First-principles data

Formula	System	Theory	Remark	Result
H-terminated Si(100)-(2×1) (one H per dimer atom)	etch step (*O)2(*SiH)SiH + H2O2(g) → (*O)(*SiH)SiH(OH) + *OOH (H2O2 breaking the Si-O back bond; O inserted in two of its back bonds), 1.18 nm² surface cell	r2SCAN+rVV10	-	dipole moment change Δμ_z per cell (z pointing out of the surface, after minus before the step, any volatile product removed) -0.20 e Å
α-cristobalite SiO2(101) with 4.9 Si-H per nm²	etch step (*O)3SiH + HF(g) + NH3(g) → (*O)3SiF + H2(g) + NH3(g) (HF replacing H, with NH3 as the proton's relay), 1.63 nm² cell	r2SCAN+rVV10	the saddle covers only a later part of the step	outward dipole moment of the cell at the TS relative to the unreacted surface 0.54 e Å
amorphous Si3N4 slab bearing 4.3 NH2 and 4.3 NH per square nanometer of surface	etch step (*N)SiF3 + HF(g) → *NH + SiF4(g) (HF breaking the last Si-N back bond; once the site has reacted with 2 HF; the site also has a dative bond to *NH2), scission of the 1.73 Å bond at five-coordinate Si, initially bound to F (1.61, 1.61, 1.63 Å) and N (1.73, 2.15 Å), 1.16 nm² cell	r2SCAN+rVV10	one patch of a glass that a learned potential made; one site of one small amorphous model; the saddle covers only part of the step; the surface is metastable, as it has a lower form	outward dipole moment of the cell at the TS relative to the unreacted surface -0.25 e Å; Hirshfeld charge of the reacting Si in the TS 0.50 e; Hirshfeld charge of the reacting F in the TS -0.14 e; Hirshfeld charge of the reacting H in the TS 0.10 e